Computed values

Calculations on H loss from Mo(N(CH<sub>3</sub>)<sub>2</sub>)4* to give Mo(CH<sub>3</sub>NCH<sub>2</sub>)(N(CH<sub>3</sub>)<sub>2</sub>)3* and H* on Mo(110) in the presence of 11.4 Si adatoms per nm² (1.75 nm² cell) with RPBE//rev-vdW-DF2 yield an energy of the transition state relative to the gas-phase reactant of 1.07 eV.